Calculated properties

* GeZrO3 [Pm-3m]: LDA ρ 5.263 g/cm^3, avg. NN distance rNN 2.197 Å, cell parameter a 4.058 Å, mean bond length between the Ge site and its 12 nearest neighbours 2.870 Å
* AlBGa₂P₄ [Pmm2, No. 25]: r2SCAN+D3(BJ) ρ 2.897 g/cm^3, avg. NN distance rNN 2.098 Å, cell parameter a 3.703 Å, lattice parameter b 7.131 Å, lattice parameter c 6.537 Å, mean first-shell distance at the P site 2.111 Å
* Zr3PtS8 [R-3m]: GGA-PBE ρ 4.411 g/cm^3, avg. NN distance rNN 2.498 Å, cell parameter a 7.409 Å, lattice parameter c 17.23 Å, mean bond length between the Zr site and its 6 nearest neighbours 2.577 Å
* MgCl2 [Pnnm]: r²SCAN ρ 2.429 g/cm^3, avg. NN distance rNN 2.488 Å, cell parameter a 5.806 Å, lattice parameter b 6.055 Å, lattice parameter c 3.703 Å, mean bond length between the Mg site and its 6 nearest neighbours 2.510 Å; vs experimental value: MgCl2 (R-3m): density 2.3 g/cm³ (298 K)